DFT results

r²SCAN+U run on MgGa8V7O24 [P-3m1] (remark: the magnetic order is undecided) finished: maximum atomic magnetic moment μ_max = 1.59 Bohr magnetons, μ_0M_s = 0.37 T, E(lowest non-FM order) − E(FM) = 0.0 meV per magnetic atom
DFT (r2SCAN) run on GaV2O4 [I41/amd] finished: maximum atomic magnetic moment μ_max = 1.78 Bohr magnetons, μ_0M_s = 0.00 T, magnitude of the spin polarization at the Fermi level = 0.00 %, E(lowest non-FM order) − E(FM) = -186 meV per magnetic atom
r²SCAN+rVV10 run on Sr6Ru3O14 [P3] finished: maximum atomic magnetic moment μ_max = 1.55 Bohr magnetons, μ_0M_s = 0.00 T, E(lowest non-FM order) − E(FM) = -14 meV per magnetic atom
r²SCAN+rVV10 run on Ni2MnGa [I4/mmm] finished: maximum atomic magnetic moment μ_max = 3.60 Bohr magnetons, μ_0M_s = 1.16 T, magnitude of the spin polarization at the Fermi level = 2 %, E(lowest non-FM order) − E(FM) = 60 meV per magnetic atom [experimental value: Ni2MnGa (Heusler, Fm-3m): saturation magnetisation = 0.603 T (290 K); Ni2MnGa (tetragonal martensite): ordered moment = 2.83 μB (for Mn, extrapolated to 0 K by fit, polarised neutron scattering)]
DFT (r2SCAN) run on Cr2TeO6 [P42/mnm] finished: maximum atomic magnetic moment μ_max = 2.36 Bohr magnetons, μ_0M_s = 0.00 T, E(lowest non-FM order) − E(FM) = -37 meV per magnetic atom [experimental value: ordered moment = 2.45 μB (for Cr, 4.2 K)]
DFT (r2SCAN) run on Cr2AlC MAX phase finished: maximum atomic magnetic moment μ_max = 1.32 Bohr magnetons, μ_0M_s = 0.00 T, magnitude of the spin polarization at the Fermi level = 0.00 %, E(lowest non-FM order) − E(FM) = -75 meV per magnetic atom
DFT (r2SCAN) run on Sc3Fe8Al [R3m] (remark: the magnetic order is undecided) finished: maximum atomic magnetic moment μ_max = 2.59 Bohr magnetons, μ_0M_s = 0.00 T, magnitude of the spin polarization at the Fermi level = 0.00 %, E(lowest non-FM order) − E(FM) = -1 meV per magnetic atom
r²SCAN+U run on Nd8YCr7O24 [P-1] (remark: 4f moments left out) finished: maximum atomic magnetic moment μ_max = 2.41 Bohr magnetons, μ_0M_s = 0.07 T, E(lowest non-FM order) − E(FM) = -30 meV per magnetic atom